r2SCAN+rVV10 shifted to the HSE06 gap gives CsRb2Bi2Br9 [P-3m1] a n_o(589 nm) of 2.19 and a refractive index along the c axis at 589 nm of 2.21.
r2SCAN+rVV10 predicts that CeBrCl3 [C2/m] has an atomic volume of 26.9 A^3/atom.
r2SCAN+rVV10 predicts that Ga2TlNaTe4 [I422] has an electron density-of-states effective mass of 0.64 mₑ, a N_c at 300 K of 1.3e+19 cm^-3, an energy of the next conduction band above the lowest one of 1.35 eV, a hole mass of 0.65 mₑ, a m_dh* of 1.7 mₑ and a valence band effective density of states N_v at 300 K of 5.4e+19 cm^-3.
r2SCAN meta-GGA predicts that MnZn4Se5 [R3m] has a m_e* (∥ ab) of 0.15 mₑ and a conduction-band effective mass along c of 0.19 mₑ.
HSE06 hybrid DFT gives NbBiSe [C2/m] a calculated energy gap of 0.00 eV.
r2SCAN meta-GGA predicts that Mg16AuAl12 [Cm] has an average Bader charge of Mg of 1.40 e, an average Bader charge of Au of -3.07 e and an average Bader charge of Al of -1.62 e.
r2SCAN meta-GGA predicts that SnRhNiHf [F-43m] (remark: metallic, and in good metals electrons carry most of the heat) has a K/G of 4.76, a P-wave velocity V_P of 4.41 km/s, a transverse wave speed c_T of 1.79 km/s, a Debye velocity of 2.02 km/s, a Θ_D of 239 K and a minimum lattice thermal conductivity κ_min of 0.70 W/mK.
r2SCAN+rVV10 gives ZrCu2Cs2Te4 [C222] a Cu–Te nearest-neighbor distance of 2.66 Å, a Zr–Te nearest-neighbor distance of 2.73 Å and a Cs–Te nearest-neighbor distance of 3.85 Å.
r2SCAN+rVV10 shifted to the HSE06 gap gives AcTbNa2Se4 [P2/m] (remark: 4f levels left out) a photon energy at which the direct absorption coefficient reaches 1 μm⁻¹ of 3.31 eV, a calculated onset–gap separation (E_onset − E_gap) of 0.51 eV, a photon energy at which the direct absorption coefficient reaches 10 μm⁻¹ of 3.51 eV, an α_dir(589 nm) of 0.00 per μm and a η_max of an ideal 0.5 μm thick solar cell (direct transitions only) of 2.1 %.
r2SCAN+rVV10 predicts that InCaP [Pnma] has an effective electron mass in the a direction of 0.76 mₑ, an effective mass of electrons along the crystallographic b axis of 0.79 mₑ and a conduction-band effective mass along c of 1.4 mₑ.
r2SCAN meta-GGA predicts that Nb3Sc2Si4 [P21/c] has an average Bader charge of Sc of 1.52 e, an average Bader charge of Nb of 0.75 e and an average Bader charge of Si of -1.32 e.
r2SCAN+rVV10 shifted to the HSE06 gap predicts that Sn2InBiSe5 [Cmc21] has a calculated onset–gap separation (E_onset − E_gap) of 0.10 eV, a photon energy at which the direct absorption coefficient reaches 10 μm⁻¹ of 2.00 eV, an α_dir(589 nm) of 17 per μm and a η_max of an ideal 0.5 μm thick solar cell (direct transitions only) of 28.8 %.
r2SCAN meta-GGA predicts that ZnRhTi [P-3m1] has a Ti–Rh nearest-neighbor distance of 2.57 Å and a smallest zinc–zinc separation d_min of 2.63 Å.
r2SCAN meta-GGA predicts that Gd2CaS2F4 [I4/mmm] has a ΔE_hull of 0.0 meV per atom, an E_coh of 5.79 eV/atom and a density of 5.82 g cm⁻³.
r2SCAN meta-GGA predicts that MgBa [Imma] has an average QTAIM atomic volume of Ba of 37.8 Å3 and an average QTAIM atomic volume of Mg of 44.3 Å3.
r2SCAN meta-GGA predicts that Y7Ca [Fm-3m] has a modulus of elasticity in shear of 23.7 GPa, a Young's modulus of elasticity of 58.5 GPa, a lateral contraction ratio ν of 0.23, a density of 3.96 g cm⁻³, a hydrostatic bulk modulus of 36.3 GPa and a Ranganathan–Ostoja-Starzewski anisotropy index of 1.4.
r2SCAN meta-GGA predicts that BiPtMg3 [P21/m] has an enthalpy of formation of -0.48 eV/atom.
r2SCAN meta-GGA gives Pd8AgTe2 [C2/m] an average QTAIM atomic volume of Pd of 16.3 Å3, an average QTAIM atomic volume of Ag of 15.7 Å3 and an average QTAIM atomic volume of Te of 19.8 Å3.
r2SCAN+rVV10 gives Ac2NTeF [I-4m2] an average QTAIM atomic volume of Ac of 24.3 Å3, an average QTAIM atomic volume of N of 18.2 Å3, an average QTAIM atomic volume of Te of 44.9 Å3 and an average QTAIM atomic volume of F of 12.1 Å3.
r2SCAN shifted to the HSE06 gap gives Ca3LiSi2N5 [C2/c] a n_∞ of 2.11, a high-frequency dielectric constant of 4.46, an index of refraction at 589 nm of 2.17, a birefringence Δn at long wavelengths of 0.065, a Δn(589 nm) of 0.078 and an Abbe number V_d of 24.
r2SCAN+U predicts that V4MgO10 [Pmm2] has an electron effective mass m* of 4.70 mₑ.
r2SCAN meta-GGA gives PtPdLaCa [F-43m] an intraband plasma frequency of 5.04 eV, a Fermi velocity v_F (rms) of 6.45 ×10⁵ m/s and a λ × ρ_0 of 12.7 ×10⁻¹⁶ Ω m².
r2SCAN meta-GGA gives InZn2Hf2 [P4/mbm] a perceptual lightness L* of 77, a CIE a* of 1, a CIE 1976 b* coordinate of -1 and a CIELAB chroma C* of 2.
r2SCAN meta-GGA gives Pd2Au5In [Pbam] an average QTAIM atomic volume of Pd of 16.0 Å3, an average QTAIM atomic volume of Au of 18.1 Å3 and an average QTAIM atomic volume of In of 14.6 Å3.
r2SCAN meta-GGA gives CrRhIr [I4mm] a wavelength of the reflectance dip of 440 nm and a reflectance at the dip minimum of 65 %.
r2SCAN meta-GGA predicts that Ca2PdCu4As3 [P-4m2] has a 450 nm reflectance of 37 %, a 550 nm reflectance of 49 %, a 633 nm reflectance of 47 % and a 650 nm reflectance of 46 %.
r2SCAN meta-GGA predicts that Ca2C2At [C2/c] has a DOS(E_F) of 0.55 per eV per atom.
r2SCAN meta-GGA predicts that Cu4AuSn [F-43m] (remark: metallic, and in good metals electrons carry most of the heat) has an electronic part of the thermal conductivity at 300 K derived from the electrical resistivity via the W–F law of 57 W/mK, a K/G of 4.01, a P-wave velocity V_P of 3.97 km/s, a transverse wave speed c_T of 1.72 km/s, a Debye velocity of 1.94 km/s, a Θ_D of 239 K and a minimum lattice thermal conductivity κ_min of 0.70 W/mK.
r2SCAN+rVV10 predicts that Pr2(C2O4)3·6H2O [P21/c] has an effective hole mass 8° away from the [101] direction of 14 mₑ, an effective hole mass 7° away from the [10−1] direction of 33 mₑ and a m*_h,b of 41 mₑ.
r2SCAN meta-GGA gives PdCrLa2As2O2 [P-4m2] a La 5d projected DOS at the Fermi level (states/eV per La atom) of 0.092, a La 4f projected DOS at the Fermi level (states/eV per La atom) of 0.030, a Cr 3d projected DOS at the Fermi level (states/eV per Cr atom) of 1.12, a Pd 4d projected DOS at the Fermi level (states/eV per Pd atom) of 0.58, an As 4s projected DOS at the Fermi level (states/eV per As atom) of 0.003 and an As 4p projected DOS at the Fermi level (states/eV per As atom) of 0.43.
In experiments on Ca12Al14O33 (I-43d), the density is 2680 kg/m³, or 2.68 g/cm³ (X-ray). r2SCAN meta-GGA predicts that Ca12Al14O33 [I-4] has a modulus of elasticity in shear of 53.8 GPa, a Young's modulus of elasticity of 138 GPa, a lateral contraction ratio ν of 0.28, a density of 2.69 g cm⁻³, a hydrostatic bulk modulus of 105 GPa and a Ranganathan–Ostoja-Starzewski anisotropy index of 0.03.
r2SCAN meta-GGA predicts that AgCd3PS6 [Cc] has a number of 4d electrons per silver atom in filled states of 9.9, a barycentre of the filled part of the Ag 4d band referenced to the valence band edge E_v of -2.43 eV, a number of 4d electrons per cadmium atom in filled states of 10, a barycentre of the filled part of the Cd 4d band referenced to the valence band edge E_v of -7.88 eV, a number of 3p electrons per phosphorus atom in filled states of 2.8 and a number of 3p electrons per sulfur atom in filled states of 4.9.